Q: What does rev-vdW-DF2 give for the reaction Ru(EtCp)(dmpd)(g) + 14 NH3(g) → Ru(s) + 14 HCN(g) + 24 H2(g) (dmpd: 2,4-dimethylpentadienyl) (remark: this method missed its lab check, putting depositions too far uphill)?
A: The E_elec(products) − E_elec(reactants) is 30.82 eV, the ΔrG at 200 °C, pi = 1 bar for every gas is 10.53 eV, the ΔrG at 300 °C, pi = 1 bar for every gas is 7.45 eV and the ΔrG at 400 °C, pi = 1 bar for every gas is 4.31 eV.

Q: What does optB88-vdW//rev-vdW-DF2 give for conversion of one MoO2Cl2(g) with 3 CH3CH(CH3)OH(g) to Mo(s), releasing 3 CH3C(CH3)O(g), 2 HCl(g) and 2 H2O(g) (remark: this method missed its lab check, putting depositions too far uphill)?
A: The E_elec(products) − E_elec(reactants) is 2.91 eV, the ΔrG at 200 °C, pi = 1 bar for every gas is 0.30 eV, the ΔrG at 300 °C, pi = 1 bar for every gas is -0.16 eV and the ΔrG at 400 °C, pi = 1 bar for every gas is -0.63 eV.

Q: What does rev-vdW-DF2 give for the reaction 9/4 RhSi(s) + SiH3Cl(g) → 3/4 Rh3Si4(s) + 1/4 SiCl4(g) + 3/2 H2(g) (remark: not checked against measurements)?
A: The E_elec(products) − E_elec(reactants) is -0.23 eV, the ΔrG at 200 °C, pi = 1 bar for every gas is -0.56 eV, the ΔrG at 300 °C, pi = 1 bar for every gas is -0.61 eV and the ΔrG at 400 °C, pi = 1 bar for every gas is -0.68 eV.

Task: estimate the r2SCAN+rVV10//rev-vdW-DF2 result for the reaction 6 Al(CH3CH(CH2)CH3)3(g) + 1/2 [ScBr3]2(g) → Al3Sc(s) + 3 Al(CH3CH(CH2)CH3)2Br(g) + 12 CH3C(CH2)CH3(g) + 6 H2(g) (remark: this method missed its lab check, putting depositions too far uphill).
Answer: E_elec(products) − E_elec(reactants) 9.32 eV, ΔrG at 200 °C, pi = 1 bar for every gas -2.62 eV, ΔrG at 300 °C, pi = 1 bar for every gas -4.74 eV and ΔrG at 400 °C, pi = 1 bar for every gas -6.88 eV